DFT results

WMoC2 (space group Pmm2); PW91; density of states within about 0.2 eV of the Fermi energy: 0.191 states/eV per atom; average Fermi velocity: 4.897 10⁵ m/s
orthorhombic Nb-Mo compound NbMo (space group Cmmm); SCAN; density of states within about 0.2 eV of the Fermi energy: 0.600 states/eV per atom; average Fermi velocity: 7.890 10⁵ m/s
HfTiN (space group Cmmm); DFT-PBEsol; density of states within about 0.2 eV of the Fermi energy: 0.464 states/eV per atom
cubic nickel silicide (NiSi2) (space group Fm-3m), pressurized to 8 GPa; WC; density of states within about 0.2 eV of the Fermi energy: 0.293 states/eV per atom; average Fermi velocity: 6.494 10⁵ m/s
trigonal titanium tantalum niobium nitride (TiTaNbN3) (space group P3m1); DFT-PBE; density of states within about 0.2 eV of the Fermi energy: 0.419 states/eV per atom
monoclinic titanium molybdenum hydride (TiMoH) (space group Cm), under biaxial strain of -2.4% in the (100) plane, other dimensions fixed; DFT-PBE; density of states within about 0.2 eV of the Fermi energy: 0.721 states/eV per atom; average Fermi velocity: 3.527 10⁵ m/s; E_strain: 18.80 meV/atom; half-trace of the in-plane stress tensor (compression negative): -10.44 GPa
trigonal SnSi4C (space group P3m1), (0001) plane strained biaxially by +1.6%; SCAN; density of states within about 0.2 eV of the Fermi energy: 0.143 states/eV per atom
TaP (space group P63/mmc), at 7.5 GPa; DFT-PBEsol; density of states within about 0.2 eV of the Fermi energy: 0.319 states/eV per atom; average Fermi velocity: 3.969 10⁵ m/s
LiAgGa2Si2 (space group P-3m1); DFT-PBEsol; density of states within about 0.2 eV of the Fermi energy: 0.235 states/eV per atom
rhombohedral Ni-Zn compound NiZn (space group R-3m), optimized from the CuPt prototype; DFT-r2SCAN; density of states within about 0.2 eV of the Fermi energy: 0.733 states/eV per atom; average Fermi velocity: 4.381 10⁵ m/s
monoclinic Ag-Cu-Sn compound Ag3Cu3Sn2 (space group Pm), [010]–[100] shear strain: +3%; DFT-PBEsol; density of states within about 0.2 eV of the Fermi energy: 0.288 states/eV per atom; E_strain: 1.791 meV/atom; τ_shear: 1.185 GPa
C54 TiSi2 (space group Fddd), (010) plane strained biaxially by +3%; optB86b-vdW; density of states within about 0.2 eV of the Fermi energy: 0.401 states/eV per atom